Calculated properties

r2SCAN predicts that Sr2Ni15Cu2 (R-3m) has a modulus of elasticity in shear of 71 GPa and an E-modulus of 182 GPa.
r2SCAN predicts that FeCo8Ir3B4 (iron cobalt iridium boride) (Pm, no. 6) has a theoretical density of 11.81 g/cm³, a signed distance to the hull of all other phases (positive above) of 33 meV atom⁻¹, a cohesive energy E_c of 5.68 eV/atom and a D(E_F) of 0.64 per eV per atom.
r²SCAN+U gives MnFeF5 (Pmma) a max. atomic moment of 4.06 μB, a magnetization of 0.00 T and a magnetic energy difference ΔE = E_other − E_FM (lowest-energy other order) of -84 meV per magnetic atom.
r2SCAN predicts that Mn2Co3Si (Cmmm) has a calculated energy gap of 0.00 eV.
r²SCAN+DMFT at 600 K with a fixed double counting gives AsMn3Si2Ti3 (P-62m, no. 189) (double counting: fixed, bands: r2scan, kelvin: 600) a relative DMFT spectral weight of the magnetic ions at the poorer gap edge (taken as 0 for no gap or a gap set by a wide band) of 0.00 %.
HSE06 gives AsNaO4Zn (P63, no. 173) a calculated energy gap of 4.98 eV.
r2SCAN gives Zn4MoN4 (P-43m) a calculated energy gap of 0.00 eV.
r2SCAN gives Ca3AgRuO6 (R-3c) a modulus of elasticity in shear of 54 GPa and an E-modulus of 139 GPa.
r2SCAN predicts that ordered SrLaFe4Ge1.5Si2.5 (P4mm, no. 99) has a ΔH_f of -0.37 eV/atom.
r²SCAN+rVV10 predicts that AuNNiO5 (Cmme, no. 67) has a max. atomic moment of 1.56 μB, a magnetization of 0.00 T and a magnetic energy difference ΔE = E_other − E_FM (lowest-energy other order) of -37 meV per magnetic atom.
r²SCAN+rVV10 gives the CsHgNdPo3(010) surface (Cmcm, no. 63) a surface formation energy of 0.25 J/m2.
r²SCAN+U predicts that C2CoNa3O7 (P1, no. 1) has a net spin moment of 0.00 μ_B/atom.
r²SCAN+rVV10 gives K2O2SeTi (Cmcm, no. 63) a ΔH_f of -2.35 eV/atom.
HSEsol gives Rb2Sb2Te5Zn (P21/m, no. 11) a calculated energy gap of 1.09 eV.
r2SCAN gives YMo3N6 (P63/mcm) a theoretical density of 6.01 g/cm³, a cohesive energy E_c of 5.63 eV/atom and a D(E_F) of 0.576 per eV per atom.
r²SCAN+rVV10 predicts that ErYO2(SeO4) (Cc) (remark: 4f levels left out) has a calculated energy gap of 3.93 eV.